Zr2InGa5 in I4/mmm; r²SCAN; total magnetic moment per atom: 0.00 Bohr magnetons per atom
Zn₃WCl₁₂ in P3̄1m; G0W0@r2SCAN; calculated G0W0 band gap: 3.47 eV
LiPbF₃ in R3m; r²SCAN; calculated density: 7.37 g/cc; energy relative to competing phases: 12 meV atom⁻¹; cohesive energy (E_coh): 4.20 eV atom⁻¹
Mn₂TeI₂ in P3̄m1; r2SCAN+rVV10; atomic volume: 29.8 Å³/atom
CsIr₂B₂ in I4/mmm; r²SCAN; atomic volume: 20.7 Å³/atom
Cu₂Zn₂S₃ in P3m1; r²SCAN; formation energy from the elements: -0.60 eV atom⁻¹
LiSiBO4 in C2221; r²SCAN; εs: 6.2
Cs₂W₃P₃ in P6̄m2, (112̄0) face; PBE; work function Φ: 2.73 eV
Rb₂ZrO₃ (rubidium metazirconate) in Cmcm; r²SCAN; calculated density: 4.39 g/cc; energy relative to competing phases: -48 meV atom⁻¹; cohesive energy (E_coh): 5.28 eV atom⁻¹
chalcopyrite LiInTe2 in I-42d; the study of doping limits (r2SCAN+rVV10, against HSE06's band edges); lowest Fermi level attainable by p-type doping, referenced to the VBM: 0.38 eV; depth of the n-type pinning level below the bottom of the conduction band: 0.45 eV; doping limit (lesser of n-type and p-type): 0.38 eV
LiTlO₂ in R3̄m, (101̄7) face; r2SCAN+rVV10; E_surf: 0.77 J m-2
Au₃InBi in P2₁/c; r2SCAN+rVV10; formation energy from the elements: -0.08 eV atom⁻¹
Si: silicon with 2 C and 1 Ni added, and 1 Si removed, structure 85ffaa; our DFT code (PBEsol); net change in energy since the start: -2.28 eV
beta-plumbous oxide, (100) face; optB86b-vdW; E_surf: 0.18 J m-2
beryllium-doped AlSb containing 40 mol% AlAs, with a dopant concentration of 10^19 cm⁻³, grown at 600 °C and anion share 0.5; VASP (PBEsol with hybrid band edges); log10 of the hole concentration in cm⁻³: 18.93; log10 dopant solubility [cm^-3]: 18.21; μ − μ_sat: 0.265 eV
Sr₂SbI in R3̄m; r2SCAN+rVV10; total magnetic moment per atom: 0.00 Bohr magnetons per atom
Hf₂Bi in I4/mmm; r2SCAN+rVV10; largest atomic magnetic moment: 0.13 Bohr magnetons; μ0M: 0.07 T; magnitude of the spin polarization at the Fermi level: 20 %; energetic preference for ferromagnetism over the lowest-lying alternative ordering: 3 meV per magnetic atom
Rh₂Ga₉ in Pc; r²SCAN; formation energy from the elements: -0.34 eV atom⁻¹
neodymium dititanate pyrochlore, (331) face; r²SCAN; E_surf: 1.08 J m-2
beta1-K₂ThF₆; r²SCAN; formation energy from the elements: -3.90 eV atom⁻¹
GaAs doped to 10^20.46 cm⁻³ with beryllium and grown at 900 °C with the anion chemical potential a fraction 0.72 of the way from the anion-poor to the anion-rich limit; VASP (PBEsol) (remark: in holes, at the solubility limit); common logarithm of the doping limit per cubic centimetre: 20.88
UAl₃Si in Cmmm; r²SCAN; atomic volume: 18.0 Å³/atom
ZrNi2As in Fm-3m; PBE; total magnetic moment per atom: 0.00 Bohr magnetons per atom
niobium-doped WSe₂ containing 15 mol% MoSe₂, with a dopant concentration of 10^20.67 cm⁻³, grown at 1075 °C and anion share 0.84; HSE06 with PBEsol spin-orbit shift; EA − EV: 0.141 eV